- Sr2NbN3 (C2/c), (001) surface, 12.5 Å film: DFT (PBEsol) valence band maximum below the vacuum level 4.1 eV